First-principles data

Task: estimate the r2SCAN+D4 result for Cs4La4SeS3Te4 (R3m).
Answer: volume 38.1 Å³ per atom

Task: estimate the GGA-PBEsol result for CuSr2 (C2/m).
Answer: volume 36.1 Å³ per atom